| Formula | Space group | Method | Remark | Result |
|---|---|---|---|---|
| AuLa5S4 | C2/m | r2SCAN+rVV10 | - | ε″ (interband, 3 eV) 3.9; ε″ (interband, 5 eV) 5.6 |
| Al8Au4BaGe | P4mm | r2SCAN | - | CIE L* 69; color coordinate a* 2; CIELAB yellow-blue coordinate b* -12; CIELAB chroma 12 |
| C17H11NO4 | P-1 | r2SCAN+rVV10 | - | ΔE_hull 210 meV per atom; cohesive energy (E_coh) 5.46 eV/atom; crystallographic density Dx 1.60 g/cm3 |
| MgNa2O4Rh | P2/m | HSE06 | - | calculated band gap 1.11 eV |
| AuLaYZn | P4mm | r2SCAN | - | NN Y–Au separation 3.04 Å; NN Y–Zn separation 3.07 Å; NN La–Zn separation 3.28 Å |
| RhRuSnTi | F-43m | r2SCAN | - | average volume per atom 15.6 Å3/atom |
| AuBaGa2Ni | P4/nmm | r2SCAN | - | real dielectric function ε1(633 nm) -10; imaginary relative permittivity (2nk) at 633 nm 15 |
| Sr2PtGa7 | P-4m2 | r2SCAN | - | width of the photon-energy range with hyperbolic dispersion 0.00 eV; average interband ε₂ between 800 and 2500 nm 30 |
| GePd3 | Immm | r2SCAN | - | ε″ (interband, 3 eV) 9.2; ε″ (interband, 5 eV) 6.2 |
| Au3Nb12Ta | Pmmm | r2SCAN | - | ε″ (interband, 0.5 eV) 136; ε″ (interband, 0.75 eV) 87; ε″ (interband, 1 eV) 73; ε″ (interband, 1.25 eV) 53; ε″ (interband, 1.5 eV) 42; ε″ (interband, 2 eV) 31 |
| FeNi4Ir2 | C2/m | r2SCAN | metallic, and in good metals electrons carry most of the heat | bulk-to-shear modulus ratio 2.25; speed of longitudinal sound waves 5.31 km s⁻¹; speed of sound (transverse waves) 2.81 km s⁻¹; Debye velocity 3.14 km s⁻¹; Debye temp. 408 K; glass limit of κ_lat 1.2 W/(m·K) |
| SbSi | C2/m | r2SCAN+rVV10 | - | mean net atomic charge of Si from Bader analysis 0.06 e; mean net atomic charge of Sb from Bader analysis -0.06 e |